Within HSEsol, the (100) surface of VMoRu (P4/nmm) (7.5 Å film) is found to have a work function of 3.85 eV.